Compound & Symmetry & Method & Computed HISS band gap [eV] & Computed HISS minimum direct gap minus fundamental gap [eV] \\
\hline
Mg2NNbO5Ti & P1, #1 & HISS & 4.90 & 0.08 \\